{"compound": "Zr₃CN₂", "space_group": "P3̄m1", "method": "MACE-MPA-0 (machine-learned potential)", "formation energy [eV per atom]": -1.50}
{"compound": "In₃P₂As", "space_group": "P3m1", "method": "LDA", "volume [Å³/atom]": 25.5}
{"compound": "cubic SrTiO3", "space_group": "Pm-3m", "system": "-0.8% biaxial strain in the (001) plane", "method": "PBEsol", "strain energy [meV per atom]": 2.008, "average in-plane normal stress (+ tensile, − compressive) [GPa]": -3.268}
{"compound": "YReRu2Si2", "space_group": "Cmmm", "system": "+2% uniaxial strain along [100]", "method": "PBE", "remark": "doubtful", "average DOS within approximately ±0.2 eV of the Fermi level [states/eV per atom]": 0.816}